RuAl thermal ALD (RuH$_2$(PF$_3$)$_4$/purge/AlH$_3$(N(CH$_3$)$_3$)/purge) on Al-terminated RuAl(100) (doses: 10 Pa for 2 s then 100 Pa for 10 s, with 5 s purges) was studied in a mean-field microkinetic model on r2SCAN+rVV10//rev-vdW-DF2 (worse than guessing on published processes) (remark: this model missed its lab check; growth from the precursor alone may be false; some by-products' volatility is assumed; no growth of RuAl, with solid RuP2 favoured; that may be false, as this functional puts deposition too far uphill; not yet steady), where its net Al deposition per ALD cycle at 200 °C equals 0.047 atoms/nm² and its net Ru deposition per ALD cycle at 200 °C equals 0.00 atoms/nm².